At the one-shot HSE06 on r²SCAN+rVV10 orbitals and geometries level, a substrate-free Hf0.5Zr0.5O2 film with a thickness of 6 cation layers, cut parallel to the (010) plane of the polar Pca21 crystal (polar axis c, Hf and Zr in alternate planes, 2×1 cell, bare, doped with 1 La for Hf and 1 interstitial H per 53 Å² cell, dopants in the outermost cation layer) (remark: not checked against measurements) shows a dopant solution energy (H2O and hexagonal La2O3 consumed, monoclinic HfO2 formed) of -2.032 eV per La.
According to r²SCAN on r²SCAN+rVV10 geometries, a freestanding (-111)-oriented monoclinic ZrO2 (P21/c) thin film with a thickness of 6 cation layers (2 H2O on each face, 2 La_Zr + 1 V_O per 44 Å² cell, dopants in the surface cation layer) (remark: not checked against measurements; includes a lasting rearrangement of the host) has a dopant solution energy (source: hexagonal La2O3, sink: monoclinic ZrO2) of -0.203 eV per La.
At the r²SCAN on r²SCAN+rVV10 geometries level, a free-standing (101) film of 6 cation layers cut from anatase (I41/amd) TiO2 (2×1 cell, bare, doped with 1 La for Ti and 1 interstitial H per 39 Å² cell, dopants in the middle layers) (remark: not checked against measurements) shows a solution energy (taking up hexagonal La2O3 and H2O and giving off rutile TiO2) of 1.380 eV per La and an unsigned change in vacuum-level step relative to the undoped film of 0.12 eV.